Task: estimate the PBE0-D3(BJ)/SMD//B3LYP-D4 result for the aqueous cleavage of the Si-O bond of Si(OSi(OH)3)F2-OSi(OH)3 (a cluster model of SiO2) by HF2⁻ (associative attack at 1 molar etchant, with 3 more water molecules included explicitly) (remark: this method missed its lab check).
Answer: Gibbs energy of the fourth transition state relative to the separated reactants (Si-O breaks, 25 °C) 5.6 kJ/mol and Gibbs energy of the product complex relative to the separated reactants (25 °C) -23.6 kJ/mol

Task: estimate the PBEsol on r2SCAN geometries result for Co interstitial in a-TiSi2O6 (charge state +2, E_F at midgap, averaged over the lowest-energy site of each cell) (remark: not checked against measurements; a learned potential made the glass; the glass settled further in some cells).
Answer: solution energy (against bulk Co) 1.43 eV and solution energy (against a free Co atom) -4.39 eV